According to r2SCAN, Cr4B [Cmcm] has a max. atomic moment of 2.36 μ_B, a Js of 0.00 T, a magnitude of the spin polarization at the Fermi level of 0.00 % and an energy change from FM to the most stable non-FM ordering of -169 meV per magnetic atom.